Calculated properties

With HSE06, we obtain for near-interface N_O in an a-HfO2/a-In3GaZn2O8 stack (at a depth of 2.6 Å in amorphous In3GaZn2O8 from interface 1, with 3 In and 1 Zn nearest neighbors) (remark: one site in one model; a metastable level; the glass itself may hold the carrier; this method missed its lab check) an unrelaxed trap level (0 → -1, initial-state geometry) above the valence band top of amorphous In3GaZn2O8 of 2.31 eV, an E_relax after vertical transition (0 → -1) of 1.03 eV, an unrelaxed trap level (-1 → 0, initial-state geometry) above the valence band top of amorphous In3GaZn2O8 of 0.35 eV, an E_relax after vertical transition (-1 → 0) of 0.93 eV and a mass-weighted structural difference between the equilibrium geometries in charge states 0 and -1 of 3.6 amu^½ Å.